First-principles data

RbSbF3Br (P-1, no. 2), (010) surface, 6.8 Å thick film by HISS => E_vac − E_CBM 1.61 eV
HfZr2S3Se3, sheet by GGA-PBEsol => E_vac − E_CBM 5.16 eV
TlY2RbS4 (P-6m2, no. 187), (11-20) surface, 6.0 Å thick film by HSE => E_vac − E_CBM 1.78 eV
ZnCuAs (F-43m, no. 216), (110) surface, 4.1 Å thick film by r2SCAN+rVV10 => E_vac − E_CBM 3.53 eV